First-principles data

r²SCAN+D3(BJ)-ATM predicts that ZnRa2F6 [No. 164] has a mean electron mass of 0.40 m_e.

r²SCAN predicts that NiZrSi4 [No. 166] has a density of states within about 0.2 eV of the Fermi level of 0.261 states/eV per atom, a shear modulus (Hill average) of 78.32 GPa, a Young's modulus (Hill average) of 197.9 GPa, an elastic constant C11 of 228.1 GPa, an elastic constant C12 of 101.8 GPa and an elastic constant C13 of 75.12 GPa.